Calculated properties

According to r2SCAN+rVV10, a freestanding (001)-oriented monoclinic Hf0.5Zr0.5O2 (P21/c) thin film with a thickness of 6 cation layers (Hf and Zr in alternate planes, 2×1 cell, bare, doped with 1 Ta for Hf and 1 N for O per 53 Å² cell, dopants in the second cation layer at the face with the lower vacuum level before doping) (remark: not checked against measurements) has a nearest Ta–N separation of 1.96 Å and a mean change in the vectors of bonds distant from the dopant sites of 0.01 Å.